{"compound": "η-AuSn4", "space_group": "Ccce, #68", "method": "PBEsol + spin-orbit coupling", "phonon energy below which half of the resistivity at 77 K lies [meV]": 6.2}
{"compound": "MnP-type PtGe", "method": "PBEsol + spin-orbit coupling", "plasma energy [eV]": 4.1, "root mean square Fermi speed [×10⁶ m/s]": 0.63, "coupling weighted logarithmic mean phonon energy [meV]": 11, "coupling weighted root mean square phonon energy [meV]": 13, "lambda times mean square phonon energy [meV²]": 62, "phonon energy below which half of lambda lies [meV]": 10}